Simulation summary

amorphous HfO2 with an unpassivated surface, reaction Hf* + NbF5(g) → [1 Nb in Hf's place, with 1 F adsorbed]* + HfF4(g) at a top Hf atom (originally bonded to 5 O), surface unit cell of 1.19 nm² by r2SCAN+rVV10 (remark: not checked against measurements; one patch of a glass that a learned potential made) -> reaction energy for the conversion step -1.20 eV
Au (space group Fm-3m) by r2SCAN meta-GGA -> lattice constant a 4.1245 Å [experiment: a = 4.065 Å (fcc, not marked as room temperature, probably low temperature)]
amorphous mixed oxide of indium, gallium and zinc in the atomic proportions 2:1:1, O atom (bonded to 2 In and 1 Ga; 2.56 Å from the defect) at an O vacancy holding two H (charge 0; as two H on metals; the missing O was bonded to 1 In, 1 Ga and 2 Zn; nearest metals In at 1.9 Å, Ga at 2.0 Å, Zn at 2.1 Å, Zn at 2.2 Å and Zn at 3.6 Å) by r2SCAN meta-GGA (remark: not checked against measurements; a learned potential made the glass; with the core hole its sign may differ) -> initial-state O 1s core-level binding energy shift relative to the O average in the defect-free film -0.35 eV, defect-induced initial-state shift in the O 1s binding energy of the same atom 0.14 eV
aqueous cleavage of the Si-H bond of Si-H at a corner of a ten-atom cage cut from silicon and capped with H, as on a (111) face (a cluster model of silicon) by F⁻, associative pathway, 3 additional explicit waters, etchant concentration 1 mol/L by r2SCAN-D4/SMD//B3LYP-D4 (remark: this method missed its lab check) -> ΔG‡ at 25 °C (maximum rise in G from the reactants or any prior minimum) 130.1 kJ mol⁻¹, lg(k/s⁻¹) per bond from Eyring theory at 25 °C and c(etchant) = 1 mol/L -10.0
AlH3/Co(0001) by RPBE//rev-vdW-DF2 (remark: the same calculation in rev-vdW-DF2 missed its lab check; some starts fell apart, so it may be short-lived) -> binding energy to the surface (negative if bound) -1.61 eV, formation energy with respect to solid Al and gas-phase H2 -0.32 eV
bare Ru(0001), C atom (bonded to 3 H and C; one of 3 alike) of intact adsorbed NEt3, coverage 0.99 per nm² by r2SCAN+rVV10 -> d(C–H) 1.09 Å, bond distance R(C–C) 1.52 Å, height along the surface normal, measured from the adsorbate-free slab's topmost heavy atom 4.3 Å
beta-Si3N4 (0001) with 6.0 OH and 6.0 NH groups per nm², reaction O-H* + Hf(NMe2)4 → O-Hf(NMe2)3* + HNMe2 (Hf(NMe2)4 = tetrakis(dimethylamido)hafnium) at a full inhibitor layer of (dimethylamino)trimethylsilane (bound by SiMe3(NMe2) + H* → SiC3H9* + C2H7N; 2.0 per nm²), less one molecule per cell,, A = 1.50 nm², P = 10 Pa by transition-state theory on optB88-vdW//r2SCAN+rVV10 (remark: not checked against measurements; from a constrained structure, not a true saddle; the slab has a lower form; with estimated vibrations) -> log10 of the net rate per site in s⁻¹ at 150 °C, for this reaction in the absence of competing ones 4.1, log10 of the net rate per site in s⁻¹ at 250 °C, for this reaction in the absence of competing ones 4.1, log10 of the net rate per site in s⁻¹ at 350 °C, for this reaction in the absence of competing ones 4.0
low-density amorphous InGaZnO4 (5.24 g/cm³), H atom (of a hydroxyl; nearest O at 0.967 and 2.72 Å; its O has In at 2.14 Å (which has 6 O), In at 2.17 Å (5 O)) at interstitial H (charge +1; as a hydroxyl; nearest metals In at 2.6 Å, In at 2.7 Å, Ga at 3.0 Å, Ga at 3.1 Å and Zn at 3.1 Å) by r2SCAN meta-GGA (remark: such values missed their lab check, which had only other elements; a learned potential made the glass) -> ²H NMR quadrupolar coupling parameter C_Q 0.304 MHz, quadrupolar asymmetry parameter η_Q 0.01
NaCl-type GaN with In substituting 8.33% of the cations, σ = 0, single SQS configuration, Ga44In4N48 by HSE06 on r2SCAN+rVV10 geometries (remark: this method missed its lab check) -> calculated VBM–CBM gap (counting any defect levels) 1.86 eV
ClF3 on rutile TiO2(110) with a chlorinated surface of 2.6 terminal and 2.6 bridging Cl per nm², non-dissociative adsorption, θ = 0.87 nm⁻² by r2SCAN+rVV10 (remark: not checked against measurements; depends on the slab's thickness; at best metastable, as a reacted form is lower in r2SCAN+rVV10) -> ΔE_ads (negative means binding) -1.15 eV
gas-phase reaction Fe(C6H6)(cod) → Fe(C6H6) + cod, cod: 1,5-cyclooctadiene by PBE0-D3(BJ) (remark: not checked against measurements; the functionals disagree widely) -> BDE at 298 K 200.2 kJ mol⁻¹, entropy of reaction, ΔS_rxn (T = 298 K, P = 1 bar) 214 J/(mol K)
surface reaction Mo(NH2)F6(ads) → Mo(HF)(NH)F5(ads) on Mo/N-terminated β-Mo2N(001) by RPBE//rev-vdW-DF2 (remark: only an estimate, as no saddle converged) -> E_TS − E_IS, with the adsorbed reactant as initial state 1.20 eV